Calculated properties

| Formula | Symmetry | Functional | Magnetic moment [Bohr magnetons per atom] | experimental value |
|---|---|---|---|---|
| LaMg2Pd | Cmcm | r²SCAN+rVV10 | 0.00 | - |
| orthorhombic Ru2EuC2 | Fddd, orthorhombic | r2SCAN | 1.38 | - |
| orthorhombic SrSi (strontium monosilicide) | Pnma, orthorhombic | r2SCAN | 0.00 | - |
| monoclinic VCrO5 | C2, monoclinic | r²SCAN+U | 0.14 | - |
| tetragonal Sn2Ir2Ba | P4/nmm, tetragonal | PBE | 0.00 | - |
| orthorhombic PtU | Cmcm, orthorhombic | r2SCAN | 0.00 | saturation moment per atom 0.113 μB (CrB type) |
| rhombohedral BaSrTi2O6 (BST50) | R3m, rhombohedral | r2SCAN | 0.00 | - |
| orthorhombic Al3MgU | Cmmm, orthorhombic | r2SCAN | 0.00 | - |